First-principles data

Mg_Si in FeB-type TiSi (12.5% Mg) was studied in r2SCAN, where its cell length a equals 6.569 angstrom, its cell length b equals 3.676 angstrom, its c-axis lattice parameter equals 5.053 angstrom, its doped-site bond distance d_avg, averaged over the 9 nearest neighbours equals 2.691 angstrom and its change in cell volume per atom equals 3.496 %.
Within r2SCAN, Hf substituting for Sc in ScRhCu4 [F-43m] (1 in 4) is found to have a cell length a of 6.813 angstrom, a doped-site bond distance d_avg, averaged over the 16 nearest neighbours of 2.846 angstrom and a change in cell volume per atom of -0.113 %.
Al substituting for Ge (6-fold site) in HfGe2 [C2/c] (1 in 20) was studied in r2SCAN, where its cell length a equals 3.780 angstrom, its cell length b equals 15.00 angstrom, its c-axis lattice parameter equals 3.761 angstrom, its doped-site bond distance d_avg, averaged over the 6 nearest neighbours equals 2.706 angstrom and its change in cell volume per atom equals -0.136 %.
Within r2SCAN, Si_Sb in Ba₂NiSbO₆ [#225] (1 in 4) is found to have a cell length a of 7.947 angstrom, a doped-site bond distance d_avg, averaged over the 6 nearest neighbours of 1.867 angstrom and a change in cell volume per atom of -2.774 %.
pyrite-type PdN₂ was studied in PBEsol, where its cell length a equals 4.848 angstrom, its ρ equals 7.835 g cm⁻³, its nearest-neighbor distance averaged over all atoms equals 1.569 angstrom and its shortest interatomic contact equals 1.295 angstrom.
Au8Ag3Ga2 [Cmmm] was studied in r2SCAN, where its cell length a equals 7.831 angstrom, its cell length b equals 15.59 angstrom, its c-axis lattice parameter equals 4.004 angstrom, its ρ equals 13.85 g cm⁻³, its nearest-neighbor distance averaged over all atoms equals 2.690 angstrom and its shortest interatomic contact equals 2.619 angstrom.
Y_Sc (12-fold site) in Sc₆ZnTe₂ [#189] (1 in 18) was studied in r2SCAN, where its cell length a equals 7.808 angstrom, its c-axis lattice parameter equals 3.852 angstrom, its doped-site bond distance d_avg, averaged over the 12 nearest neighbours equals 3.226 angstrom and its change in cell volume per atom equals 1.468 %.
Within r2SCAN, Rb₂CaZn₂S₄ [#12] is found to have a cell length a of 15.34 angstrom, a cell length b of 3.997 angstrom and a c-axis lattice parameter of 7.808 angstrom.